{"compound": "PbGeTe6", "space_group": "P4/mmm, #123", "system": "+1.6% biaxial strain in the (110) plane", "method": "MACE-MPA-0 (machine-learned potential)", "energy relative to the unstrained cell [meV/atom]": 3.248, "mean in-plane stress, positive in tension [GPa]": 0.997}
{"compound": "Cd2HgZn2Se5", "space_group": "R3m", "method": "AK13", "electron effective mass [electron masses]": 0.17}
{"compound": "MnFeCoNi5", "space_group": "P4/mmm", "method": "EV93", "magnetic moment [μB per atom]": 1.34}
{"compound": "BaLuP2O8", "space_group": "P-3m1", "system": "-2% biaxial strain in the (0001) plane", "method": "HSE03+SOC", "density of states within about 0.4 eV of the Fermi level [states/eV per atom]": 0.676, "energy relative to the unstrained cell [meV/atom]": 5.479, "mean in-plane stress, positive in tension [GPa]": -2.858}